Simulation summary

Q: What does PBE+D3 give for the (110) surface plane of sinoite (disilicon dinitride oxide) (9.4 Å thick layer)?
A: The computed band gap is 3.7 eV.